DFT results

The reaction O-H* + WCl5 → O-WCl4* + HCl at a full inhibitor layer of acetylacetone (enol) (bound by Hacac + OH* → C5H7O2* + H2O; 3.6 per nm²) on amorphous Al$_{2}$O$_{3}$ surface with an OH density of 7.2 nm⁻² (surface cell area 1.11 nm², p = 10 Pa) was studied in transition-state theory on r2SCAN+rVV10 (remark: not checked against measurements; a surface atom is drawn up, over an unknown barrier; an unconfirmed saddle; one patch of a glass that a learned potential made; the slab has a lower form; with estimated vibrations), where its E$_{a}$(from adsorbed state, 400 °C) in the Arrhenius rate law equals 1.50 eV, its log10 of the attempt frequency for reaction from the adsorbed state in s⁻¹ at 400 °C equals 12.1, its log10(k/s⁻¹) from the adsorbed state at 400 °C equals 0.9, its log10(k_−1/s⁻¹) for the reverse step at 400 °C equals 3.9 and its log10 of the fraction of impinging molecules that react at 400 °C equals -11.8.
Within transition-state theory on r2SCAN+rVV10, the reaction O-H* + PH2(tBu) → O-PH(tBu)* + H2 (PH2(tBu) = (tert-butyl)phosphine) on amorphous SiO$_{2}$ surface with an OH density of 4.1 nm⁻² (surface cell area 1.45 nm², p = 10 Pa) (remark: this method missed its lab check on sticking probabilities; one patch of a glass that a learned potential made; the slab has a lower form; with estimated vibrations) is found to have an E$_{a}$(from adsorbed state, 250 °C) in the Arrhenius rate law of 2.74 eV, a log10 of the attempt frequency for reaction from the adsorbed state in s⁻¹ at 250 °C of 11.2, a log10(k/s⁻¹) from the adsorbed state at 250 °C of -15.2, a log10(k_−1/s⁻¹) for the reverse step at 250 °C of -9.5 and a log10 of the fraction of impinging molecules that react at 250 °C of -24.9.